Computed values

C6H8O4 [P1] | r2SCAN+rVV10 | nearest neighbours (H–O) 0.98 Å | nearest neighbours (C–H) 1.08 Å | nearest neighbours (C–O) 1.21 Å